Computed values

Compound & System & Functional & Intrinsic atomic orbital partial charge on the central germanium atom [e] & IAO atomic charge on the departing Si atom [e] & WBI(Ge–O, forming) \\
\hline
fourth transition state in the aqueous oxidation of the Ge-Si bond of Ge(OSiH3)3-SiH3 (a cluster model of SiGe under its native oxide) by HO2⁻ & 3 further explicit waters, etchant at 1 mol/L, multistep oxidation; at this point: Ge-O forms and O-O breaks & ωB97M-V/SMD//B3LYP-D4 & 0.91 & 1.02 & 0.27 \\